crystal & space group & theory & remark & transverse sound velocity v_t of the polycrystalline aggregate [km/s] & Debye temperature from elastic constants [K] \\
\hline
AlZn2NO2 & Cmc2_1 & GGA-PBEsol & - & 3.509 & 522.5 \\
La4SnPb3O4 & I4mm & SevenNet-0 (machine-learned potential) & - & 1.409 & 161.9 \\
Ba2Sr2Se3Te & I4/mmm & GGA-PBEsol & - & 2.191 & 222.4 \\
Y3Ca3As2PS3 & Cm & HSE & - & 3.489 & 398.7 \\
Zr7HfS4 & Cm & PET-OMat-S (machine-learned potential) & - & 2.753 & 336.3 \\
Mn2HfO3 & P-62c & PET-OMat-S (machine-learned potential) & - & 2.705 & 388.9 \\
Ba2Cd2SeS3O16 & P1 & MACE-MPA-0 (machine-learned potential) & - & 2.236 & 303.9 \\
LiCuAlGaSe4 & I-4 & PET-MAD-S 1.6 (machine-learned potential) & - & 2.322 & 274.3 \\
ScTi2Co3 & P4/mmm & GGA-PBEsol & - & 2.781 & 392.0 \\
ZnHg2Cd2Se4S & Cm & MACE-MPA-0 (machine-learned potential) & - & 1.538 & 169.1 \\
PdPtAg7 & P-6 & PET-OMAD-S (machine-learned potential) & - & 1.647 & 218.4 \\
PdPt5AlIn & Immm & r²SCAN & - & 2.153 & 289.4 \\
Ag3Y3Cd4Mg2 & Imm2 & r²SCAN & - & 1.915 & 229.6 \\
SrLa3Pd4As4 & C2/m & SevenNet-0 (machine-learned potential) & - & 1.769 & 208.7 \\
Rb3KZn2SnPb & Pm & PET-OMat-S (machine-learned potential) & - & 1.337 & 128.4 \\
Cu2MgSiTe2S2 & Pmn2_1 & MACE-MPA-0 (machine-learned potential) & - & 2.099 & 244.7 \\
AlLa3S6 & R3 & PET-MAD-S 1.6 (machine-learned potential) & - & 2.373 & 269.4 \\
Lu8O8H3F5 & R3m & SevenNet-l3i5 (machine-learned potential) & - & 2.521 & 363.7 \\
Sn3Cu2Zn2SiP8 & C2 & PET-MAD-S 1.6 (machine-learned potential) & - & 2.772 & 334.3 \\
Ti4Pt2Si3Ge & Amm2 & r²SCAN & - & 3.458 & 464.8 \\
Ru5Co3Ni2 & Amm2 & SevenNet-l3i5 (machine-learned potential) & - & 2.767 & 398.7 \\
Cs2Rb2AgAuP2 & C2 & PET-OMat-S+D3(BJ) (machine-learned potential) & - & 1.165 & 122.6 \\
Ba2CaAlGaP4 & Cm & PET-OMat-S+D3(BJ) (machine-learned potential) & - & 2.713 & 309.6 \\
Zn2Nb8C4AsP & Imm2 & MACE-MPA-0 (machine-learned potential) & - & 3.505 & 476.4 \\
In2Pd4SnSbBi2 & Cm & r²SCAN & - & 1.632 & 193.5 \\
Zn2Ba4PNAs2 & Pm & PET-OMAD-S (machine-learned potential) & - & 1.778 & 194.8 \\
HgBe3Te3S & R3m & MACE-MPA-0 (machine-learned potential) & - & 2.361 & 272.9 \\
AlCu2Pt & C2/m & GGA-PBEsol & - & 2.274 & 324.2 \\
Ga4Cr2Sc & I4/mmm & GGA-PBEsol & - & 3.436 & 468.3 \\
Hg3Eu & P6_3/mmc & r²SCAN & not the ground state & 0.929 & 105.6 \\
Ni10V2AsP & I4/mmm & MACE-MPA-0 (machine-learned potential) & - & 3.106 & 453.1 \\
BiCaSbO4 & Cm & SevenNet-l3i5 (machine-learned potential) & - & 1.696 & 217.4 \\